Calculated properties

amorphous In-Ga-Zn oxide (In:Ga:Zn = 1:2:1), O atom (bonded to 1 In, 1 Ga and 1 Zn; 3.30 Å from the defect) at an O vacancy (charge +2; the missing O was bonded to 1 In, 1 Ga and 1 Zn; nearest metals Zn at 2.5 Å, In at 2.8 Å, Ga at 2.9 Å, Ga at 3.2 Å and Zn at 3.3 Å) by LAK on r2SCAN geometries (remark: such values missed their lab check; a learned potential made the glass) -> nuclear quadrupole coupling constant C_Q of ¹⁷O 4.63 MHz
amorphous In-Ga-Zn oxide (In:Ga:Zn = 5:1:3), O atom (bonded to 2 In and 2 Zn; 2.65 Å from the defect) at interstitial H (charge -1; as H on metal; nearest metals In at 2.0 Å, In at 2.0 Å, Zn at 2.6 Å, Zn at 3.0 Å and Ga at 3.2 Å) by DFT (r2SCAN) (remark: such values missed their lab check; a learned potential made the glass; usually not the lowest form at this charge) -> nuclear quadrupole coupling constant C_Q of ¹⁷O -0.79 MHz, EFG asymmetry parameter η 0.85